the asymmetric 40.5° grain boundary (5 -14 3)/(-5 -13 6) (Σ23) in CsCl-type IrAl; r2SCAN meta-GGA; largest Voronoi-vertex distance to the nearest nucleus 2.22 Å